## orthorhombic zinc germanium dinitride (100) surface in #33, film 13.8 angstroms in thickness
DFT-PBEsol results
remark: doubtful: it includes the strain energy of another functional's geometry
E_surf: 1.69 J m-2

## Ca2 In1 N1 (001) surface in #63, film 12.5 angstroms in thickness
DFT-r2SCAN results
E_surf: 0.68 J m-2

## B2 Fe1 Ni3 (110) surface in #42, film 7.3 angstroms in thickness
DFT-PBE results
E_surf: 2.30 J m-2

## orthorhombic iridium monosilicide (100) surface, film 11.1 angstroms in thickness
PET-MAD-S 1.6 (machine-learned potential) results
E_surf: 2.63 J m-2